Simulation summary

Q: What does PET-OMAD-S (machine-learned potential) give for TiSi2C3 in P3m1, #156 (at p = 15 GPa)?
A: The volume is 10 Å³/atom.

Task: estimate the PET-OMat-S (machine-learned potential) result for alpha-germanium(IV) nitride (+3.6% biaxial strain parallel to (11-20)).
Answer: volume 13 Å³/atom